Calculated properties

With PBEsol ΔSCF on r2SCAN+rVV10 geometries, we obtain for a C atom (in C8H12Pt; bonded to 2 H and C, and to Si of the surface) of reacted Pt(MeCp)Me3 (split into C9H15Pt (on N and Si) and H (on N)) on pristine β-Si3N4(0001) (0.67 nm⁻² coverage) (remark: not checked against measurements; the surface is metastable, as it has a lower form; other products may be lower) a core-level C 1s binding-energy shift (relative to C bonded to 3 H and C in gaseous Pt(MeCp)Me3) of -0.43 eV. Calculations on an O atom (bonded to 2 In and 2 Zn; 3.36 Å from the defect) at interstitial H (charge +1; as a hydroxyl; nearest metals Zn at 2.5 Å, Zn at 2.5 Å, Zn at 2.7 Å, Zn at 2.7 Å and In at 2.8 Å) in amorphous oxide of In and Zn in the atomic ratio 1:2 with HSE06 on r2SCAN geometries (remark: such values missed their lab check; a learned potential made the glass) yield a ¹⁷O quadrupolar coupling constant C_Q of 3.55 MHz. Calculations on the reaction Ru(acac)3* → Ru(CH3C(O)CHC(CH2)O)(acac)2* + H* on Ru(10-15) precovered with 5.9 CO per nm² (1.69 nm² cell, acac: acetylacetonate) with r2SCAN+rVV10//rev-vdW-DF2 (remark: the same calculation in rev-vdW-DF2 missed its lab check on clean surfaces' barriers) yield a transition-state energy relative to the adsorbed reactant of 0.00 eV and a transition-state destabilisation relative to the clean surface, both energies referenced to the gas (positive = less stable) of 0.79 eV. Calculations on an O atom (bonded to 3 Si at 1.76 to 1.78 Å; 4.3 Å from the defect's centre; 3.0 Å into the amorphous SiO2 from the interface) at an O vacancy (charge +2; 4.8 Å into the amorphous SiO2 from the interface) in a stack of bilayer of a-Al2O3 on top of a-SiO2 with PBEsol ΔSCF on HSE06 geometries (remark: atoms' shifts narrowly missed their lab check; one small model of the interface; atoms move off their sites) yield a defect-induced shift in the O 1s binding energy of the same atom of 2.54 eV, an initial-state contribution to the O 1s core-level shift relative to the same atom without the defect of 2.80 eV and a final-state relaxation contribution to the O 1s BE shift vs. the same atom with no defect of -0.26 eV. With ωB97X-D3(BJ), we obtain for the gas-phase conversion of ScBr2F to ScBrF2 via protonolysis by HF with release of HBr a ΔS of reaction at 1 bar and 298 K of 5.4 J/(mol K) and a change in zero-point energy on reaction of -5.7 kJ mol⁻¹. With HSE06 at r2SCAN's lattice, we obtain for a pair made of substitutional nitrogen on the selenium site and substitutional chlorine on the selenium site in ZnSe (zinc(II) selenide) (charge state 0, Cs symmetry) an average N–Zn bond length (4 bonds of the defect N, 64-site supercell, single k-point) of 1.961 Å. With ωB97X-D3(BJ), we obtain for the gas-phase protolysis Ru(Me-amd)2(CO)2 + CH3CH(CH3)OH → Ru(CH3CH(CH3)O)(Me-amd)(CO)2 + HMe-amd (HMe-amd: N,N'-dimethylacetamidine, Me-amd: N,N'-dimethylacetamidinate) a reacting Ru-N bond length in reactant 1 of 2.09 Å, a Mayer bond order in reactant 1 of the Ru–N bond involved in the reaction of 1.02, a first reactant's Hirshfeld charge on ruthenium of 0.42 e, a reacting H-O bond distance in reactant 2 of 0.96 Å and a Mayer bond order of the reacting H-O bond in the second reactant of 0.98. With HSE, we obtain for C on O's site next to Mg on Hf's site in monoclinic HfO2 (P21/c) (charge +1, spin 1/2, on the O site with 3 Hf at a mean 2.08 Å, about C1 symmetry, nucleus: O with 4 Hf at 2.12 to 2.27 Å and 1 O at 2.42 Å, 2.47 Å from the atom with the most spin) a p-orbital spin population in the atom's PAW sphere of 0.011 electrons. With r2SCAN+rVV10//rev-vdW-DF2, we obtain for Mo(PhEt)2 adsorbed on Mo(110) precovered with 4.6 H per nm² (1.75 nm² cell, PhEt: ethylbenzene) (remark: the same calculation in rev-vdW-DF2 missed its lab check on clean surfaces) an E_ads − E_ads(clean surface), positive if weaker of 0.10 eV. With r2SCAN+rVV10, we obtain for the reaction HCl(g) → HCl(surface, split or whole) on AlN(0001) with every outermost Al singly capped (NH2:NH3 = 3:1), after adsorptive uptake of 2.0 HCl nm⁻² (cell area 1.00 nm²) (remark: not checked against measurements; a rebuilt layer, which a real surface needn't reach; the polar slab has an unscreened field) a mean differential reaction energy over the range from zero to this coverage of -1.57 eV and an incremental reaction energy, averaged from 1.0 per nm² up to this coverage of -1.68 eV. Calculations on the reaction iPr-amd* → CH3CH(CH3)NC(CH3)NC(CH3)CH3* + H* on Al-terminated Ni2Al3(10-11) (iPr-amd: N,N'-diisopropylacetamidinate) with rev-vdW-DF2 (remark: not checked against measurements) yield a reaction energy with each species adsorbed separately of -0.14 eV. With r²SCAN, we obtain for tetragonal SiO2 (silicon dioxide) (P42/mnm) (rutile-type, tension parallel to [100] (other stress components fully relaxed)) a true stress at 1% elongation of 3.35 GPa, a true stress at 2.5% elongation of 8.28 GPa, a true stress at 5% elongation of 15.9 GPa, a true stress at 7.5% elongation of 22.7 GPa and a true stress at 10% elongation of 28.1 GPa. With rev-vdW-DF2, we obtain for the reaction Ni(Cp)* → Ni* + (Cp)* on Ni/Si-terminated NiSi(010) (axes b < a < c) (remark: this method missed its lab check) a transition-state energy relative to the adsorbed reactant of 0.73 eV. Calculations on (111)-oriented polar orthorhombic Hf0.5Zr0.5O2 (space group Pca2_1) between short-circuited (0001)-oriented ruthenium electrodes (6 cation planes thick, ordered alloy, hcp Ru strained to fit the film, abrupt single-domain model, polarization counted from cubic fluorite, with W in place of the metal of the electrode's first plane at its top interface, at the top electrode) with r2SCAN+rVV10 (remark: this method missed its lab check; includes any change in the interface's bonding) yield a change in electron Schottky barrier height on polarization reversal (P away from minus toward the electrode) of 0.31 eV and an effective electrode screening length (λ_eff) of 0.043 Å. With r2SCAN+rVV10, we obtain for the reaction O-H* + ZnEt2 → O-ZnEt* + C2H6 (first ligand exchange) on GaN(0001) with OH on 75% and H2O on 25% of the top-layer Ga atoms (surface supercell of 1.05 nm²) (remark: other bonds change too; the polar slab has an unscreened field) a Zn-O bond length of the newly formed bond in the product of 2.10 Å. With DD-r2SCAN, we obtain for a pair made of substitutional lanthanum on the aluminum site and substitutional hafnium on the aluminum site in alpha-aluminium oxide (R-3c) (most stable configuration of each charge state) (remark: the supercell may bias an open shell's anisotropy; not checked against measurements) a lowest principal value of the defect elastic dipole, q = -1, Fermi energy at the valence-band maximum (expansion positive) of 40.3 eV, an intermediate principal double-force moment of the defect (elastic dipole, positive = expansive), charge -1, Fermi level at the top of the valence band of 62.0 eV and a largest principal elastic dipole component, q = -1, Fermi level referenced to and set at the VBM (positive sign for lattice dilation) of 72.1 eV. With LAK on r2SCAN geometries, we obtain for an O atom (bonded to 3 In and 1 Zn; 3.20 Å from the defect) at an O vacancy holding one H (charge +1; as H on metal; the missing O was bonded to 1 In, 1 Ga and 2 Zn; nearest metals In at 2.0 Å, Zn at 2.1 Å, Zn at 2.3 Å, Ga at 2.5 Å and In at 3.6 Å) in amorphous In-Ga-Zn oxide (In:Ga:Zn = 3:2:1) (remark: such values missed their lab check; a learned potential made the glass; includes a lasting rearrangement of the glass; the sign means little, as η is near 1) a ¹⁷O quadrupolar coupling constant C_Q of -2.25 MHz. With harmonic transition-state theory on RPBE//rev-vdW-DF2, we obtain for the reaction Ir(acac)3* → Ir(acac)2* + acac* on Ir(111) precovered with 3.7 CH3 per nm² (1.61 nm² cell, acac: acetylacetonate) (remark: any barrier to entering the layer is left out; DFT didn't follow the whole path; may be too fast, as any rise to the separated fragments isn't counted) a log10(reaction probability per collision from the gas) at 300 °C, site blocking by the layer ignored of -53.4. With binary-encounter-Bethe (BEB) theory on G0W0 levels//ωB97X-D3(BJ), we obtain for gaseous Sn(iPr)(NMe2)2 (name: bis(dimethylamido)(isopropyl)tin) (remark: not checked against measurements) a kiz (Maxwellian, Te = 2 eV) of 1.6e-15 m³/s, a kiz (Maxwellian, Te = 3 eV) of 9.5e-15 m³/s, a kiz (Maxwellian, Te = 5 eV) of 5.1e-14 m³/s and a kiz (Maxwellian, Te = 10 eV) of 2.4e-13 m³/s. Calculations on Zn segregated to the coincidence interface between Mo(110) and Ti(0001) (solute coverage 1 atom per 1.05 nm², 15:14 coincidence cell, 0.4° rotation, Ti strained 1.4% and -0.6%) with RPBE (remark: not checked against measurements; an idealized interface, with no sites tried inside the Ti; the partner has distorted; may depend strongly on the coverage) yield a minimum segregation energy over all sites, relative to a substitutional site in bulk Mo (negative if bound) of -0.88 eV. With r2SCAN+rVV10, we obtain for a single Ga atom adsorbed on Ag(111) a nearest Ag neighbor distance at the minimum-energy binding site of 2.65 Å, a height h at the preferred adsorption site, above the top atom of the clean surface of 2.03 Å, a q_Bader at the most stable adsorption site of 0.33 e, an abs(ms) of the adatom from Hirshfeld partitioning, lowest-energy adsorption site of 0.00 Bohr magnetons and a relative energy of the hcp site with respect to the fcc site of 0.021 eV. Calculations on a Hf atom (bonded to 1 H at 1.98 Å and 6 O at 2.03 to 2.30 Å; bonded to the added H; 5.7 Å into the amorphous HfO2 from the other interface) at interstitial H (charge -1; 4.2 Å into the amorphous HfO2 from the interface) in a stack of bilayer of a-HfO2 on top of a-Al2O3 with PBEsol ΔSCF on HSE06 geometries (remark: atoms' shifts narrowly missed their lab check; one small model of the interface; includes a wider rearrangement of the stack; the frozen core made Hf's shifts 21% too large in test molecules) yield a Hf 4f BE shift (reference: mean peak position inside the amorphous HfO2, defect absent) of -0.52 eV, an initial-state term of the Hf 4f XPS chemical shift, measured from the mean peak position within the amorphous HfO2 layer of the model without the defect of -0.49 eV and a total minus initial-state Hf 4f BE shift, both measured from the mean line inside the amorphous HfO2 with the defect absent of -0.03 eV. Calculations on a pair made of a silicon vacancy and substitutional boron on the silicon site in 3C-silicon carbide (F-43m) (polytype 3C, defect charge -1, total spin 1, point group close to Cs) with DD-PBE0 on HSE06 geometries (remark: the ground state is unsure; may be spin-contaminated) yield a summed spin population Σρ(B) of 0.01 electrons, a summed spin population Σρ(C) of 1.90 electrons and a summed spin population Σρ(Si) of 0.10 electrons. With r²SCAN, we obtain for an O atom (bonded to 5 Zn; 2.90 Å from the defect) at an O vacancy (charge 0; the missing O was bonded to 1 Ga and 3 Zn; nearest metals Zn at 1.5 Å, Ga at 1.6 Å, Zn at 2.0 Å, Zn at 2.7 Å and Zn at 3.5 Å) in a-In–Ga–Zn–O with cation ratio In:Ga:Zn = 1:3:6 (remark: such values missed their lab check; a learned potential made the glass) a ¹⁷O quadrupolar coupling constant C_Q of 3.81 MHz and an EFG asymmetry parameter η of 0.83.